{"formula": "crystalline Mo3W on an Al2O3 substrate, with 4.5 O/nm² at the interface", "xc": "DFT (r2SCAN)", "remark": "a learned potential made the glass", "work function of the parted electrode [eV]": 5.091, "unrelaxed work of separation [J/m²]": 1.778}